{"formula": "monoclinic ThSrRb₂S₄", "sg": "P2/m, #10", "case": "yttrium-for-thorium substitution", "xc": "r²SCAN+rVV10 with HSE06 band edges", "emission width at 300 K (electron capture at charge 0) [eV]": 0.44}
{"formula": "rhombohedral Ni₃Co", "sg": "R-3m, #166", "case": "(0001) slab, outermost layer Ni, subsurface Co and, on the other side, outermost layer Ni, subsurface Ni and Co", "xc": "r2SCAN", "mean surface energy [J/m²]": 2.06, "mean tensile surface stress averaged over directions [N/m]": 2.2}